First-principles data

tetragonal SrTiO3 (I4/mcm), Co on Ti's site, charge -1, spin 2, about C1 symmetry, nucleus: Ti with 6 O at 1.88 to 2.05 Å, 3.89 Å from the atom with the most spin / DD-PBE0 on HSE06 geometries (remark: not checked against measurements; the ground state is unsure; some of the distortion may be the host's own) / CQ(⁴⁷Ti): 4.70 MHz
gas-phase ion-pair formation e⁻ + NbF4(NEtMe) → NbF3(NEtMe)⁺ + F⁻ + e⁻ / ωB97M-V//ωB97X-D3(BJ) (remark: not checked against measurements) / thermochemical threshold at 0 K: 8.77 eV